DFT results

* reaction RhCp(CO)2(g) + 5 HCOOH(g) → Rh(s) + 12 CO(g) + 15/2 H2(g): ωB97M-V with measured sublimation enthalpies (remark: this method missed its lab check) ΔHr at 298 K 7.54 eV
* reaction Ru(acac)2(CO)2(g) → Ru(s) + 3 C2H2(g) + 6 CO(g) + 4 H2(g), acac: acetylacetonate: ωB97M-V with measured sublimation enthalpies (remark: this method missed its lab check) ΔHr at 298 K 11.78 eV
* deposition of solid Mo from gaseous Mo(CH₂CHCH₂)₄ and HCOOH by Mo(CH₂CHCH₂)₄ + 12 HCOOH → Mo + 24 CO + 22 H₂, with all other species gaseous: CCSD(T) with measured sublimation enthalpies ΔHr at 298 K 15.68 eV
* reaction Ni(tmeda)Cl2(g) + 5/6 Si3H8(g) → NiSi2(s) + tmeda(g) + 1/2 SiCl4(g) + 10/3 H2(g), tmeda: tetramethylethylenediamine: ωB97M-V with measured sublimation enthalpies and rev-vdW-DF2's formation energy of the solid (remark: this method missed its lab check) ΔHr at 298 K -2.06 eV
* the reaction IrH(PF3)4(g) + 9/2 N2O(g) → Ir(s) + 4 POF3(g) + 9/2 N2(g) + 1/2 H2O(g): CCSD(T) with measured sublimation enthalpies ΔHr at 298 K -15.17 eV
* reaction Co(CH2CHCH2)(CO)3(g) + Al(CH3)3(g) → CoAl(s) + 3 C2H2(g) + 3 CO(g) + 4 H2(g): ωB97M-V with measured sublimation enthalpies and rev-vdW-DF2's formation energy of the solid (remark: this method missed its lab check) ΔHr at 298 K 6.39 eV
* WSi₂ deposition via W(CH₃)₆(g) + Si₂H₆(g) → WSi₂(s) + 3 H₂(g) + 6 CH₃(g): ωB97M-V with measured sublimation enthalpies and rev-vdW-DF2's formation energy of the solid (remark: this method missed its lab check) ΔHr at 298 K 4.86 eV
* reaction IrF6(g) + 7 AlI3(g) → IrAl(s) + 6 AlFI2(g) + 9/2 I2(g): CCSD(T) with measured sublimation enthalpies and rev-vdW-DF2's formation energy of the solid ΔHr at 298 K -8.01 eV
* reaction 3 Rh(CH2CHCH2)3(g) + 2 Si2H6(g) → Rh3Si4(s) + 9 CH3CHCH2(g) + 3/2 H2(g): ωB97M(2) with measured sublimation enthalpies and rev-vdW-DF2's formation energy of the solid (remark: the same calculation in ωB97M-V missed its lab check) ΔHr at 298 K -11.27 eV
* reaction 4/3 Al(N(CH3)2)3(g) + 1/2 [RhCl(PF3)2]2(g) → RhAl(s) + 1/3 AlCl3(g) + 2 PF3(g) + 4 CH3NCH2(g) + 2 H2(g): CCSD(T) with measured sublimation enthalpies and rev-vdW-DF2's formation energy of the solid ΔHr at 298 K 3.20 eV
* reaction Mo((CH3)3CN)2(N(CH3)2)2(g) + 4 SiH2I2(g) → MoSi2(s) + 2 CH3C(CH2)CH3(g) + 2 SiI4(g) + 2 CH3NCH2(g) + 6 H2(g) + N2(g): ωB97M(2) with measured sublimation enthalpies and rev-vdW-DF2's formation energy of the solid (remark: the same calculation in ωB97M-V missed its lab check) ΔHr at 298 K 0.85 eV
* reaction Nb(CH3)3Cl2(g) + 3 SiH4(g) → NbSi2(s) + SiCl2(g) + 9/2 H2(g) + 3 CH4(g): ωB97M-V with measured sublimation enthalpies and rev-vdW-DF2's formation energy of the solid (remark: this method missed its lab check) ΔHr at 298 K -4.07 eV
* reaction 4 Ti(CH3)Cl3(g) + 5/2 [AlH(CH3)2]2(g) → TiAl2(s) + 3 TiCl4(g) + 3 Al(CH3)3(g) + 5 CH4(g): CCSD(T) with measured sublimation enthalpies and rev-vdW-DF2's formation energy of the solid ΔHr at 298 K -2.61 eV
* the reaction 3 Mo(C6H6)2(g) + SiH3N(CH3)2(g) → Mo3Si(s) + 6 C6H6(g) + CH3NCH2(g) + 2 H2(g): ωB97M(2) with measured sublimation enthalpies and rev-vdW-DF2's formation energy of the solid (remark: the same calculation in ωB97M-V missed its lab check) ΔHr at 298 K -3.85 eV
* reaction Pt(acac)2(g) + H2(g) → Pt(s) + 2 CH3C(O)CHCCH2(g) + 2 H2O(g), acac: acetylacetonate: ωB97M(2) with measured sublimation enthalpies (remark: the same calculation in ωB97M-V missed its lab check) ΔHr at 298 K 2.03 eV
* reaction Sc(Me-amd)3(g) + 2 [AlCl3]2(g) + 4 H2(g) → Al3Sc(s) + Al(Me-amd)Cl2(g) + 2 CH3CHNCH3(g) + 2 HCN(g) + 10 HCl(g), Me-amd: N,N'-dimethylacetamidinate: ωB97M-V with measured sublimation enthalpies and rev-vdW-DF2's formation energy of the solid (remark: this method missed its lab check) ΔHr at 298 K 16.87 eV